Calculated properties

According to r2SCAN meta-GGA, rhombohedral B1 Hf4 N2 (R-3m, No. 166) has a mass density of 12.78 g/cc, a ΔE vs. competing phases of 70 meV atom⁻¹, a cohesion energy of 7.21 eV per atom and a N(E<sub>F</sub>) of 0.36 per eV per atom.
At the r²SCAN+U level, Sr2Pb2CuFeO6 (Pnc2) shows a mass density of 7.17 g/cc and a ΔE vs. competing phases of 5 meV atom⁻¹.
At the r2SCAN meta-GGA level, La2MgGeO6 (R-3) shows a mass density of 6.66 g/cc, a ΔE vs. competing phases of -22 meV atom⁻¹ and a cohesion energy of 6.17 eV per atom.
According to r2SCAN meta-GGA, rhombohedral Cu9 S5 (R-3m, No. 166) has a mass density of 5.90 g/cc, a ΔE vs. competing phases of 70 meV atom⁻¹, a cohesion energy of 3.73 eV per atom and a N(E<sub>F</sub>) of 0.33 per eV per atom. When Cu9 S5 (digenite, Fm-3m) is measured, the density is 5.546 g/cm³.